When a C atom (in C5HF6O2, which has no bond to the surface; bonded to O and 2 C; one of 2 alike) of reacted hexafluoroacetylacetone (enol) (split into C5HF6O2 (with no bond to the surface) and H (on N)) on amorphous Si3N4 with 4.3 NH2 and 4.3 NH per nm² (coverage 0.86 per nm²) is calculated with r2SCAN on r2SCAN+rVV10 geometries (remark: one small patch, and a learned potential made the glass; the surface is metastable, as it has a lower form; other products may be lower), the net Bader charge of the carbon atom in the ground state is 0.93 e.
We ran scalar-relativistic r2SCAN on an isolated pair of neutral Sc and Nb atoms (lowest electronic state found) and found that its HOMO eigenvalue at an interatomic distance of 1.2 Å is -4.15 eV, its HOMO eigenvalue at an interatomic distance of 1.3 Å is -3.79 eV, its HOMO eigenvalue at an interatomic distance of 1.4 Å is -3.49 eV, its HOMO eigenvalue at an interatomic distance of 1.5 Å is -3.08 eV, its HOMO eigenvalue at an interatomic distance of 1.6 Å is -2.85 eV and its HOMO eigenvalue at an interatomic distance of 1.8 Å is -2.77 eV.
When HF-induced splitting of Ge(SiH3)2F-SiH3 (SiGe model cluster) at its Ge–Si bond under aqueous conditions (3 additional explicit H₂O, etchant at 1 mol L⁻¹, associative reaction path) is calculated with LC-ωPBE-D3(BJ)/SMD//B3LYP-D4 (remark: this method missed its lab check; the change with temperature is unreliable; ωB97M-V's barriers for Ge and SiGe are far above those from measured etch rates), the base-10 logarithm of the per-bond Eyring rate in s⁻¹ at 80 °C and an etchant concentration of 1 mol L⁻¹ is -13.3.
We ran RPBE//rev-vdW-DF2 on the decomposition of adsorbed C2H6 to adsorbed C2H5 and adsorbed H on the silicon-terminated (10-11) face of hexagonal MoSi2 (remark: the reactant is unbound in this method, so this means little) and found that its activation energy from the adsorbed reactant is 1.77 eV.
When Si_{Ga} in beta-Ga2O3 (Ga site (4 × O, 1.84–1.87 Å), q = +1) is calculated with r²SCAN (remark: such values missed their lab check), the defect-induced change in the 1s binding energy of one oxygen atom 1.6 Å from the center of the defect (initial-state model, relative to the perfect crystal) is 0.71 eV, the initial-state O 1s BE shift vs. pristine bulk (one atom at 1.7 Å from the defect center, lower-valued of 2 distinct environments there) is 0.40 eV, the mean O 1s BE shift vs. defect-free bulk in the initial-state approximation (2 atoms 1.7 Å from the defect centre, higher-valued of 2 groups at this distance) is 0.87 eV, the initial-state ΔEB(O 1s) w.r.t. perfect crystal (avg. of 2 atoms at r = 3.3 Å from defect center, lower-valued of 2 site types at this r) is 0.26 eV, the initial-state chemical shift of the oxygen 1s binding energy, referenced to the perfect lattice, for the atom with the higher value of 2 distinct kinds lying 3.3 Å from the centre of the defect is 0.33 eV and the defect-induced change in the 1s binding energy of one oxygen atom 3.4 Å from the center of the defect (initial-state model, relative to the perfect crystal) is 0.34 eV.
We ran r²SCAN on interstitial O next to interstitial O in monoclinic ZrO2 (P21/c) (charge +2, C1 symmetry, local vibrational mode: the 2nd highest of 2) (remark: its lab check passed, but had no case like this; may lie within the host's longitudinal optical band) and found that its harmonic isotopic frequency shift on replacing ¹⁶O with ¹⁸O at both O sites of the defect is -22.7 cm^-1 and its Δω_harm (¹⁶O → ¹⁸O, one O at 1.45 Å from the defect O) is -15.4 cm^-1.
We ran HSE06 on r2SCAN geometries on arsenic replacing silicon at the Frank partial dislocation bordering an inserted extra plane in Si (Fd-3m, No. 227) (Burgers vector 1/3⟨111⟩, line along ⟨110⟩, fault plane (111), core structure: 5/7 ring, with every atom fourfold, one defect per 15.4 Å of line) (remark: the same calculation in r2SCAN missed its lab check) and found that its Eb to the dislocation (q = +1, Eb > 0 attractive) is 0.33 eV.
We ran HSE06-D3(BJ)//r2SCAN+rVV10 on the reaction Y* + 3 F* + 3 Hhfac(g) → Y vacancy + Y(hfac)3(g) + 3 HF(g) at a top Y atom (originally bonded to 3 O and 3 F) on fluorinated bixbyite Y2O3(111) with 3.1 F/nm² (simulation cell with a 1.94 nm² cross-section parallel to the surface) (remark: r2SCAN+rVV10 missed its lab check on which materials etch) and found that its overall reaction energy per removed atom is 6.67 eV.
When CHCNC/Ru(10-15) is calculated with optB88-vdW//rev-vdW-DF2 (remark: the same calculation in rev-vdW-DF2 missed its lab check), the reaction energy to form it from the gases CH4, NH3 and H2 is 3.97 eV.
We ran HSE06 on r2SCAN geometries on an O atom (bonded to 2 In and 2 Zn; 3.17 Å from the defect) at an O vacancy (charge +2; the missing O was bonded to 2 In, 1 Ga and 1 Zn; nearest metals Ga at 2.1 Å, In at 2.2 Å, In at 2.7 Å, Zn at 2.9 Å and Ga at 3.1 Å) in low-density amorphous InGaZnO4 (4.75 g/cm³) (remark: such values missed their lab check; a learned potential made the glass; includes a lasting rearrangement of the glass) and found that its ¹⁷O quadrupole coupling C_Q (eQV_zz/h) is -2.28 MHz.
When oxygen vacancy (V_O) in amorphous indium gallium zinc oxide with In:Ga:Zn = 1:3:6 (12 sites averaged, 1 Ga and 3 Zn around the O site) is calculated with HSE (remark: a learned potential made the glass; not checked against measurements; the RPA puts such levels lower in energy; some of its traps are shallow in r2SCAN, and may ionise in a larger cell), the (2+/0) defect level below the bottom of the conduction band is 0.01 eV, the +2/0 defect level depth below the conduction band edge (positive = below EC), after any hop to a lower-energy site in each charge state is -0.06 eV and the +2/0 transition level below the conduction band, with both charges kept at one site is 0.16 eV.
When the reaction Sn(TMEDA)* + 4 F* → Sn vacancy + SnF4(TMEDA)(g) (TMEDA = tetramethylethylenediamine) at a top Sn atom (originally bonded to 6 F) on SnF4(001) (1.65 nm² cell) is calculated with HSE06-D3(BJ)//r2SCAN+rVV10 (remark: not checked against measurements), the etch product desorption energy is 3.28 eV.
When Ge-substituted rutile TiO2 (1 Ge_Ti per 8-f.u. cell) ((110) film coherently strained to RuO2, space group Cm, ideal rutile axes with a ≤ b, single domain, constant strain, T = 0 K) is calculated with r2SCAN+rVV10 with PBEsol's Born charges and ε∞ (remark: this method missed its lab check; a very soft mode makes the permittivity uncertain normal to the film; for one orientation of the dopants; the cell is polar, so this may be a frozen ferroelectric's response; undoped rutile TiO2 comes out much too soft), the average static dielectric constant is 251, the static εr perpendicular to the film surface is 206, the static k-value in the a direction is 220, the zero-frequency dielectric constant for E ∥ b is 220 and the static dielectric tensor component εcc is 313.
When interstitial H at the interface between SiO2 and Si0.75Ge0.25(001) strained to the Si lattice (in Si0.75Ge0.25, 0.9 Å from interface 2, bonds to 2 Si in charge state +1, to 1 Si in charge state -1) is calculated with r²SCAN (remark: one site in one model; shallow levels aren't counted), the preferred charge state in the p-type limit (Fermi level at the Si0.75Ge0.25 VBM) is 1 e and the equilibrium charge state with EF at the conduction band edge of Si0.75Ge0.25 is -1 e.
We ran transition-state theory on PBEsol with r2SCAN+rVV10's prefactor on a single cobalt adatom on Cu(111) whose surface layer is a quarter Al (remark: not checked against measurements; the added element's arrangement is assumed) and found that its Γ_hop per path in the easiest direction at 25 °C is 3.4e+10 s⁻¹ and its Γ_hop per path in the easiest direction at 100 °C is 8e+10 s⁻¹.
When the reaction W(CH3)2* + O* → W(CH2)(CH3)* + OH* on W(110) is calculated with RPBE//rev-vdW-DF2, the activation energy relative to the separately adsorbed reactants is 1.43 eV.
When a Zn atom (bonded to 5 O at 1.95 to 2.46 Å) in amorphous 2:1:2 indium-gallium-zinc oxide (sample 4, generated by quenching, no defect introduced) is calculated with r2SCAN with semicore states (remark: such values missed their lab check; a learned potential made the glass), the ⁶⁷Zn NQCC (C_Q) is -22.2 MHz.
We ran PBE0-D3(BJ)//ωB97X-D3(BJ) on gaseous SnH2(NH2)2 (name: diamidodihydridotin) (remark: not checked against measurements) and found that its vertical ionization energy is 8.77 eV and its adiabatic ionization potential is 8.28 eV.
When the gas-phase ligand exchange IrCp(CO)2 + AlH3 → IrH(CO)2 + AlH2Cp is calculated with ωB97M-V//ωB97X-D3(BJ) (remark: not checked against measurements), the enthalpy change from reactants to products at 298 K is 118.5 kJ mol⁻¹, the reaction free energy ΔG at 100 °C and 1 bar is 101.2 kJ mol⁻¹, the reaction free energy ΔG at 200 °C and 1 bar is 96.3 kJ mol⁻¹, the reaction free energy ΔG at 300 °C and 1 bar is 91.4 kJ mol⁻¹ and the reaction free energy ΔG at 400 °C and 1 bar is 86.5 kJ mol⁻¹.
We ran optB88-vdW//rev-vdW-DF2 on breakdown of Al(CH2CHCH2)(CH3)2 already adsorbed on Al/Ir-terminated IrAl(110) into Al(CH3)2* and CH2CHCH2* (remark: this method puts whole depositions too far uphill) and found that its ΔrE for separately adsorbed species is -0.28 eV.
When the gas-phase reaction CH3CHCHCCH → CH3CHCCCH + H is calculated with a collision-limit estimate on ωB97M-V//PBE0-D3(BJ) with Lindemann falloff (remark: not checked against measurements), the log10 of the upper limit to the rate constant in s⁻¹ at 300 °C in 100 Pa of N2 is -21.3.
When monoclinic Hf0.5Zr0.5O2, space group P21/c, doped with chromium (12.5% of cation sites) and containing 3.12% compensating oxygen vacancies (zero stress, one Hf14Zr14Cr4O62 special quasirandom structure (SQS)) is calculated with r2SCAN+rVV10, the average clamped static dielectric constant is 17.7, the smallest principal component of the clamped static dielectric tensor is 15.0, the intermediate principal low-frequency dielectric constant at constant strain, ionic plus electronic is 18.3 and the highest principal component of the static clamped-strain permittivity is 19.9.
We ran r²SCAN on Fe_{i} in alpha-quartz SiO2 (P3_221, No. 154) (net magnetization 3 μB (q = -1), 2 μB (q = -2), metastable geometry for q = -1) (remark: such values missed their lab check) and found that its luminescence band width at 0 K for capture of a hole by the defect with charge -2 is 0.55 eV.
We ran scalar-relativistic ωB97M-V on an isolated neutral Si–Cu atom pair (lowest electronic state found, relative to the separated-atom limit) (remark: not checked against measurements) and found that its pair potential V(r) at r = 1.8 Å is -1.067 eV and its pair potential V(r) at r = 2 Å is -2.073 eV.